Simulation summary

N dangling bond (backed by two Si) near the interface of Si3N4 on GaN(1-100), 3.4 Å into the amorphous Si3N4 from interface 2, total charge 0, reaction: N• + H2 → N-H + H; HISS (remark: one path at one site in one model; the released atom ends up bonded, not free; more than one step, with one saddle converged; not checked against measurements); Ea,fwd: 0.21 eV
Mo(110) (clean surface), Co atom (in C11H10Co2O5; bonded to 4 C and Co, and to 2 Mo of the surface) of the adsorbed product of the step CCTBA → CO* + C11H10Co2O5* (CCTBA dissociates at its Co-C bond), surface coverage 0.89 nm⁻²; r2SCAN ΔSCF on r2SCAN+rVV10 geometries (remark: its lab check passed, but had no case like this; its calibration, in a metal, may not carry over; the product may have lower forms; less sure for a transition metal in a compound); BE(Co 2p3/2) relative to the Fermi edge with single-line experimental calibration: 778.96 eV
In2O3 (Ia-3) with Pb on 6.25% of the In sites (1.9×10²¹ cm⁻³), periodic array of neutral dopants, site beside 6 O, at the undoped r2SCAN lattice, site symmetry 2, no spin-orbit coupling; r²SCAN (remark: not checked against measurements; another form is close in energy, and other methods may prefer it; its carriers are neither clearly free nor bound; the conduction band edge is ill-defined); shift ΔE of the lowest CBM-derived majority-spin level upon doping: -0.482 eV; spectral weight carried by the lowest component of the split majority-spin conduction band edge: 85 %; doping-induced shift of the second-lowest sublevel of the split conduction band edge (majority spin): 1.629 eV; spectral weight of the second-lowest component of the split conduction band edge, spin majority: 14 %
baddeleyite-type HfO2, nearest-neighbor Y_Hf–H_i pair, N↑ − N↓ equivalent to 0 μB at q = 0 and 1 μB at q = -1; r²SCAN (remark: one charge is never the lowest (negative U); one charge would lose its carrier to a band); mass-weighted structural difference ΔQ = (Σ mi ΔR_i²)^½ between charge states 0 and -1: 2.05 amu^½ Å; ΔR_max between charge states 0 and -1: 0.17 Å